Calculated properties

Q: What does DFT (LDA) give for the rhombohedral indium gallium aluminum phosphide InGaAl3P5(11-20) surface in R3m (5.9 Å thick film) (remark: doubtful: it includes the strain energy of another functional's geometry)?
A: The surface energy is 1.07 J/m².

Q: What does DFT (LDA) give for a nanosheet of NbMoS$_4$ in No. 59 (2 layers thick)?
A: The work function is 6.30 eV.

Q: What does SevenNet-l3i5 (machine-learned potential) give for Ir$_2$Cu$_2$SO$_5$ in No. 8 (remark: doubtful: it relaxed to a cell whose proportions differ from the given one's by over 8%)?
A: The volume is 12.9 Å³ per atom.

Q: What does DFT-PBEsol give for the (010) surface of SrCaMgP2 in Cmc21 (8.2 Å film)?
A: The electron affinity is 1.98 eV.

Q: What does DFT (r2SCAN) give for the neutral hydrogen interstitial ($\mathrm{H_{i}}$) in HfTa$_4$Nb$_2$C$_7$ in No. 2 (calculated in a cell of 28 atoms)?
A: The density of states within about 0.4 eV of the Fermi level is 0.264 states/eV per atom.

Task: estimate the vdW-DF3-opt2 result for a neutral oxygen-site vacancy (VO) (6-fold site) in Mg$_6$TiO$_8$ in No. 225 (calculated in a cell of 30 atoms).
Answer: calculated widest gap near the Fermi level 1.727 eV and calculated gap between filled and empty levels 1.009 eV

Q: What does DFT (r2SCAN) give for a neutral platinum-on-silver antisite defect (PtAg) in Pt$_2$AgS$_3$ in No. 164 (calculated in a cell of 36 atoms)?
A: The mean outward shift of the defect site's first shell of neighbours is -0.135 Å and the largest shift of a host atom is 0.190 Å.

Q: What does hybrid DFT (HSE06) give for silicon replacing aluminum (SiAl) in Sr$_2$PdZnAl$_6$ in No. 148 (substitution level 1/24) (remark: doubtful: it includes the strain energy of another functional's geometry)?
A: The substitution energy is 0.52 eV.

Q: What does DFT-PBEsol give for the (11-20) LiNbO$_2$ surface in No. 160 (d$_{slab}$ = 8.7 Å)?
A: The calculated band gap is 0.22 eV.

Task: estimate the DFT (r2SCAN) result for the (10-10) surface of Mg3Ir2PtIn3 in P-62m (19.7 Å film).
Answer: work function 4.12 eV

Q: What does vdW-DF2 give for tin replacing indium (SnIn) in Mg$_3$Au$_2$In in No. 26 (substitution level 1/4)?
A: The density of states within about 0.4 eV of the Fermi level is 0.300 states/eV per atom.

Task: estimate the DFT (r2SCAN) result for a neutral yttrium-site vacancy (VY) in YAlN$_2$ in No. 115 (calculated in a cell of 32 atoms).
Answer: calculated gap between filled and empty levels 0.298 eV

Q: What does hybrid DFT (HSE06) give for the (11-20) surface of Ti4InGeN2 in P-6m2 (6.0 Å film)?
A: The work function is 3.53 eV.

Q: What does hybrid DFT (HSE06) give for a neutral yttrium-site vacancy (VY) in Mg$_3$Y$_3$Pt$_2$Cu in No. 157 (calculated in a cell of 27 atoms)?
A: The density of states within about 0.4 eV of the Fermi level is 0.547 states/eV per atom.

Task: estimate the r2SCAN+D3(BJ) result for indium replacing gallium (InGa) in GaAl$_2$P$_2$Sb in No. 119 (substitution level 1/5).
Answer: substitution energy 0.15 eV

Q: What does DFT (r2SCAN) give for the (311) Mn$_3$Pt surface in No. 221 (d$_{slab}$ = 6.5 Å) (remark: doubtful)?
A: The work function is 3.83 eV.